Computed values

A vacancy of B in h-BN (space group P63/mmc) (at the measured lattice, charge -1, spin 1, about D3h symmetry, nucleus: B with 3 N at 1.43 to 1.45 Å, 3.81 Å from the atom with the most spin, mean of 3 alike) was studied in HSE (remark: in a test radical the isotropic part was over 25% off the all-electron value), where its principal ¹¹B hyperfine value (smallest in size) equals -0.21 MHz, its principal ¹¹B hyperfine value (middle in size) equals -0.90 MHz, its principal ¹¹B hyperfine value (largest in size) equals -1.18 MHz and its core-polarization part of the isotropic ¹¹B hyperfine coupling equals 0.09 MHz.